First-principles data

(0001) surface of β-Si3N4 with 6.0 OH and 6.0 NH groups per square nanometre, reaction O-H* + Ru(EtCp)2 → O-Ru(EtCp)* + EtCpH (Ru(EtCp)2 = bis(ethylcyclopentadienyl)ruthenium) at a full inhibitor layer of (dimethylamino)trimethylsilane (bound by SiMe3(NMe2) + H* → SiC3H9* + C2H7N; 2.0 per nm²), 1.50 nm² cell, gas at 10 Pa by transition-state theory on optB88-vdW//r2SCAN+rVV10 (remark: not checked against measurements; an unconfirmed saddle; the slab has a lower form; with estimated vibrations) → log10 of the net turnover frequency in s⁻¹ at 150 °C, neglecting competing reactions -31.0, log10 of the net turnover frequency in s⁻¹ at 250 °C, neglecting competing reactions -25.3, log10 of the net turnover frequency in s⁻¹ at 350 °C, neglecting competing reactions -21.4
amorphous Al2O3 with 7.2 OH per nm², reaction W(CO)6 → W(CO)5* + CO at a full inhibitor layer of (dimethylamino)trimethylsilane (bound by SiMe3(NMe2) + H* → SiC3H9* + C2H7N; 2.7 per nm²), 1.11 nm² cell, gas at 10 Pa by transition-state theory on r2SCAN+rVV10 (remark: not checked against measurements; one patch of a glass that a learned potential made; the slab has a lower form; with estimated vibrations) → log10 of the net turnover frequency in s⁻¹ at 150 °C, neglecting competing reactions -28.1, log10 of the net turnover frequency in s⁻¹ at 250 °C, neglecting competing reactions -22.9, log10 of the net turnover frequency in s⁻¹ at 350 °C, neglecting competing reactions -19.3
clean Cu(111), reaction [C5H9O2]* + Hf(NMe2)4 → NMe2* + [C5H9O2]Hf(NMe2)3* (Hf(NMe2)4 = tetrakis(dimethylamido)hafnium) at a full inhibitor layer of pivalic acid (bound by tBuCOOH → C5H9O2* + ½ H2; 3.4 per nm²), less one molecule per cell,, 1.48 nm² cell, gas at 10 Pa by transition-state theory on rev-vdW-DF2//r2SCAN+rVV10 (remark: not checked against measurements; a product has no bond to the surface, and might desorb; an unconfirmed saddle; the product can fall back, so it assumes a further step that takes 1 s; with estimated vibrations) → log10 of the net turnover frequency in s⁻¹ at 150 °C, neglecting competing reactions -11.8, log10 of the net turnover frequency in s⁻¹ at 250 °C, neglecting competing reactions -10.6, log10 of the net turnover frequency in s⁻¹ at 350 °C, neglecting competing reactions -9.8
amorphous SiO2 with 4.1 OH per nm², reaction O-[C4H12NSi]* + WF6 → O-WF5* + [C4H12NSi]F at a full inhibitor layer of bis(dimethylamino)dimethylsilane (bound by SiMe2(NMe2)2 + H* → SiC4H12N* + C2H7N; 2.1 per nm²), 1.45 nm² cell, gas at 10 Pa by transition-state theory on HSE06-D3(BJ)//r2SCAN+rVV10 (remark: not checked against measurements; one patch of a glass that a learned potential made; the slab has a lower form; with estimated vibrations) → log10 of the net turnover frequency in s⁻¹ at 250 °C, neglecting competing reactions -15.3, log10 of the net turnover frequency in s⁻¹ at 400 °C, neglecting competing reactions -12.2, log10 of the net turnover frequency in s⁻¹ at 550 °C, neglecting competing reactions -10.2
clean W(110), reaction [C4H10O3P]H* + Mo(NtBu)2(NMe2)2 → [C4H10O3P]Mo(NtBu)2(NMe2)* + HNMe2 (Mo(NtBu)2(NMe2)2 = bis(tert-butylimido)bis(dimethylamido)molybdenum) at a full inhibitor layer of butylphosphonic acid (bound by BuPO3H2 → PC4H10O3* + ½ H2; 5.4 per nm²), 1.48 nm² cell, gas at 10 Pa by transition-state theory on r2SCAN+rVV10 (remark: not checked against measurements; from a constrained structure, not a true saddle; the final products' energy is unknown; with estimated vibrations) → log10 of the net turnover frequency in s⁻¹ at 150 °C, neglecting competing reactions -62.2, log10 of the net turnover frequency in s⁻¹ at 250 °C, neglecting competing reactions -51.6, log10 of the net turnover frequency in s⁻¹ at 350 °C, neglecting competing reactions -44.4
clean Ru(0001), reaction Ru(C6H6)(chd) → Ru(chd)* + C6H6* (Ru(C6H6)(chd) = (benzene)(1,3-cyclohexadiene)ruthenium) at a full inhibitor layer of (dimethylamino)trimethylsilane (bound by SiMe3(NMe2) → SiC5H14N* + ½ H2; 1.9 per nm²), 1.57 nm² cell, gas at 10 Pa by transition-state theory on rev-vdW-DF2//r2SCAN+rVV10 (remark: not checked against measurements; from a constrained structure, not a true saddle; the inhibitors move aside, over an unknown barrier; the product can fall back, so it assumes a further step that takes 1 s; the top may be a constrained point on the way into the layer; with estimated vibrations) → log10 of the net turnover frequency in s⁻¹ at 150 °C, neglecting competing reactions -3.4, log10 of the net turnover frequency in s⁻¹ at 250 °C, neglecting competing reactions -5.4, log10 of the net turnover frequency in s⁻¹ at 350 °C, neglecting competing reactions -6.8
bare TiN(100) surface, reaction MoO2Cl2 → MoO2Cl2* (between the inhibitors) at a full inhibitor layer of aniline (bound by aniline → C6H6N* + ½ H2; 4.5 per nm²), 1.78 nm² cell, gas at 10 Pa by transition-state theory on r2SCAN+rVV10 (remark: not checked against measurements; from a constrained structure, not a true saddle; its electronic state is in doubt; the top may be a constrained point on the way into the layer; with estimated vibrations) → log10 of the net turnover frequency in s⁻¹ at 250 °C, neglecting competing reactions -8.6, log10 of the net turnover frequency in s⁻¹ at 400 °C, neglecting competing reactions -6.8, log10 of the net turnover frequency in s⁻¹ at 550 °C, neglecting competing reactions -5.6
clean Co(0001), reaction MoO2Cl2 → MoO2Cl* + Cl* at a full inhibitor layer of aniline (bound by aniline → C6H6N* + ½ H2; 2.0 per nm²), 1.47 nm² cell, gas at 10 Pa by transition-state theory on rev-vdW-DF2//r2SCAN+rVV10 (remark: not checked against measurements; a higher saddle may lie on the way; from a constrained structure, not a true saddle; the inhibitors move aside, over an unknown barrier; the product can fall back, so it assumes a further step that takes 1 s; with estimated vibrations) → log10 of the net turnover frequency in s⁻¹ at 250 °C, neglecting competing reactions 4.2, log10 of the net turnover frequency in s⁻¹ at 400 °C, neglecting competing reactions 3.9, log10 of the net turnover frequency in s⁻¹ at 550 °C, neglecting competing reactions 1.0
clean Pt(111), reaction Ru(dmbd)(CO)3 → C9H9O3Ru* + H* (by C-H scission; Ru(dmbd)(CO)3 = tricarbonyl(2,3-dimethylbutadiene)ruthenium), 1.07 nm² cell, gas at 10 Pa by transition-state theory on optB88-vdW//r2SCAN+rVV10 (remark: r2SCAN+rVV10 missed its lab check on sticking probabilities; assumes that the H is carried off; its electronic state is in doubt; the adsorbed molecule has a nearly broken bond; with estimated vibrations) → log10 of the net turnover frequency in s⁻¹ at 150 °C, neglecting competing reactions 4.2, log10 of the net turnover frequency in s⁻¹ at 250 °C, neglecting competing reactions 4.1, log10 of the net turnover frequency in s⁻¹ at 350 °C, neglecting competing reactions 4.1, log10 of the net turnover frequency in s⁻¹ at 450 °C, neglecting competing reactions 4.1
hydroxylated monoclinic ZrO2(-111) with 4.5 bridging OH nm⁻², reaction [C4H8O]H* + HfCl4 → [C4H8O]HfCl3* + HCl at a full inhibitor layer of butanal (bound by butanal + H* → C4H9O*; 3.0 per nm²), 1.33 nm² cell, gas at 10 Pa by transition-state theory on optB88-vdW//r2SCAN+rVV10 (remark: not checked against measurements; an unconfirmed saddle; the separated products may be too high; with estimated vibrations) → log10 of the net turnover frequency in s⁻¹ at 150 °C, neglecting competing reactions 4.2, log10 of the net turnover frequency in s⁻¹ at 250 °C, neglecting competing reactions 4.1, log10 of the net turnover frequency in s⁻¹ at 350 °C, neglecting competing reactions 4.1
bare Mo(110), reaction C5H9O* → C4H9* + CO* at a full inhibitor layer of pivalic acid (bound by tBuCOOH → C5H9O* + O* + ½ H2; 2.6 per nm²), 1.54 nm² cell by transition-state theory on optB88-vdW//r2SCAN+rVV10 (remark: r2SCAN+rVV10 missed its lab check on layers' densities and losses; faster ways of decomposing weren't searched; the product can fall back, so it assumes a further step that takes 1 s; the products may lie far above their lowest places) → log10 of the net turnover frequency in s⁻¹ at 150 °C, neglecting competing reactions -19.3, log10 of the net turnover frequency in s⁻¹ at 250 °C, neglecting competing reactions -15.6, log10 of the net turnover frequency in s⁻¹ at 350 °C, neglecting competing reactions -13.1, log10 of the net turnover frequency in s⁻¹ at 450 °C, neglecting competing reactions -11.3
H-passivated Ge(100)-2×1 with each dimer atom bonded to one H, reaction Ge-H* + PH3 → Ge-PH2* + H2, 1.28 nm² cell, gas at 10 Pa by transition-state theory on rev-vdW-DF2//r2SCAN+rVV10 (remark: this method missed its lab check on sticking probabilities; with estimated vibrations) → log10 of the net turnover frequency in s⁻¹ at 150 °C, neglecting competing reactions -18.5, log10 of the net turnover frequency in s⁻¹ at 250 °C, neglecting competing reactions -14.6, log10 of the net turnover frequency in s⁻¹ at 350 °C, neglecting competing reactions -12.0, log10 of the net turnover frequency in s⁻¹ at 450 °C, neglecting competing reactions -10.1